Simulation summary

Calculations on monoclinic NbW3Ni4Ge4 [Pm, #6] ((001) biaxial strain, ε = +0.75%) with PBEsol yield a cell volume per atom of 13.5 Å³ per atom.
With SevenNet-l3i5+D3(BJ) (machine-learned potential), we obtain for trigonal La2CI2 [P-3m1, #164] a ΔH_f of -1.15 eV per atom.
With r2SCAN+D3(BJ), we obtain for trigonal PoBiBr [P3m1, #156] (ε_[11-20] = +1%, uniaxial) a conduction-band effective mass of 0.14 m_0.
With HSE06, we obtain for SrCu3Ge4O12 [Im-3] (-1% biaxial strain in the (001) plane) a cell volume per atom of 9.4 Å³ per atom.